Simulation summary

We ran HSE06+D3 on La2Y2O4I3Br in I4mm and found that its calculated smallest direct gap is 4.762 eV.
When C12H6N2O2S in P2_1/c (pressurized to 6 GPa) is calculated with HSE06+D3, the calculated smallest direct gap is 2.922 eV and the hole mass (harmonic mean over directions) is 1.742 m_e.
When C10H16N2O2 in P-1 (at 1 GPa) is calculated with DFT-LDA, the calculated smallest direct gap is 2.977 eV.
When WMo2S2Se2Te2 in P3m1 (biaxial ε∥ = -2%, (0001) plane) is calculated with GGA-PBEsol (remark: doubtful: the gap is so narrow that the bands may be crossed or inverted), the calculated smallest direct gap is 0.591 eV.